DFT results

DFT-PBEsol run on PtPS [P213], (001) surface, 8.7 Å film finished: near-Fermi-level density of states (DOS, window half-width ≈ 0.2 eV) = 0.335 states/eV per atom
DFT-r2SCAN run on NiAgSO₄F [P-1, no. 2], neutral V(O) center (site 2 of 4), 32-site supercell (remark: doubtful: two programs disagree under PBEsol) finished: calculated largest spacing between adjacent energy levels near the Fermi level = 1.806 eV
DFT-PBEsol run on Zn₂CdMgTe₄ [Pm, no. 6], As(Te) center (next to 1 Cd, 2 Mg and 1 Zn), 12.5% As substitution (remark: doubtful) finished: M_tot per cell = 0.161 μ_B, largest on-site spin moment = 0.031 μ_B
HISS+SOC run on Au₃Lu [Pmmn, no. 59] finished: calculated VBM–CBM gap = 0.0 eV
DFT-PBEsol run on (100)-oriented SnPtRhSc surface [I-4m2, no. 119], 4.2 Å thick finished: near-Fermi-level density of states (DOS, window half-width ≈ 0.2 eV) = 0.477 states/eV per atom
optB88-vdW run on (100)-oriented Ga₂Pt₂Ca surface [I4/mmm, no. 139], 8.2 Å thick finished: near-Fermi-level density of states (DOS, window half-width ≈ 0.2 eV) = 0.445 states/eV per atom
DFT-r2SCAN run on MgHg2Zn2Te5 [R3m], (11-20) surface, 4.5 Å film finished: EA = 3.4 eV
TASK run on (110)-oriented IrCr surface [P4/mmm, no. 123], 5.6 Å thick (remark: doubtful: the run may have ended in a false, metastable or unconverged electronic or spin state) finished: workfunction = 4.3 eV
DFT-r2SCAN run on (001)-oriented NbTi₈ surface [I4/mmm, no. 139], 4.0 Å thick finished: workfunction = 4.1 eV
DFT-PBEsol run on La8P3Se5 [R-3m], neutral Se-on-P antisite, 32-atom cell finished: near-Fermi-level density of states (DOS, window half-width ≈ 0.4 eV) = 0.463 states/eV per atom
DFT (LDA) run on Zr₃C₂O [C2/m, no. 12], F(O) center, substituted fraction x = 1/6 (remark: doubtful: it includes the strain energy of another functional's geometry) finished: ΔE_sub = 1.5 eV
DFT-HSE06 run on (110)-oriented IrSc₂Mg surface [Fm-3m, no. 225], 11.7 Å thick finished: workfunction = 4.0 eV
r2SCAN+rVV10 run on GeSeTe [P3m1], sheet, 1 layer finished: near-Fermi-level density of states (DOS, window half-width ≈ 0.2 eV) = 0.437 states/eV per atom
DFT-r2SCAN run on zinc-blende ZnSe, boron on the zinc site, sublattice concentration 1/16 finished: ΔE_sub = 4.1 eV
DFT (LDA) run on InGa5Te4S2 [Cm], sheet, 1 layer finished: calculated Eg^dir = 1.457 eV
DFT-r2SCAN run on calcium fluorotitanate (CaTiF₆) [Fm-3m, no. 225], O(F) center, substituted fraction x = 1/24 finished: unit cell dimension a = 8.273 Å, avg. dopant–NN distance = 1.896 Å, relative change in volume per atom = 0.588 %
DFT-PBEsol run on indium gallium zinc oxide (InGaZnO₄) [R3m, no. 160], Na(In) center, substituted fraction x = 1/7 finished: ΔE_sub = 3.9 eV
r2SCAN+rVV10 run on CrCsSe₂ [R-3m, no. 166], Sb(Se) center, substituted fraction x = 1/14 finished: M_tot per cell = 22 μ_B, largest on-site spin moment = 3.211 μ_B
DFT-r2SCAN run on (001)-oriented perovskite yttrium orthochromite surface, 5.2 Å thick (remark: not the ground state) finished: largest on-site spin moment = 2.806 μ_B
DFT-PBEsol run on Pd₂K₄Te₃Se [Cm, no. 8] finished: V/N = 31 Å³/atom
optB88-vdW run on GaBa₃O₅ [I4/mcm, no. 140], neutral V(Ba) center (8-fold site), 36-site supercell, all Δμ = 0 relative to the elemental phases (remark: doubtful: it includes the strain energy of another functional's geometry) finished: E_form = 8.8 eV
r2SCAN+SOC run on (110)-oriented ZrHf₂C₃ surface [I4/mmm, no. 139], 4.6 Å thick (remark: doubtful) finished: workfunction = 3.0 eV
DFT-r2SCAN run on Zr3CoSi3 [C2/m], Ta substituting for Zr (7-fold site), 1 in 18 finished: unit cell dimension a = 9.923 Å, length of lattice vector b = 3.829 Å, unit-cell edge length c = 12.79 Å, ⟨d⟩ from the doped site to its 7 NNs = 2.771 Å, relative change in volume per atom = -0.872 %
DFT-r2SCAN run on V2Mo7 [P-3m1], neutral V vacancy, 36-atom cell finished: mean outward displacement of first-shell atoms from the defect site = -0.011 Å, max. displacement of host atoms = 0.022 Å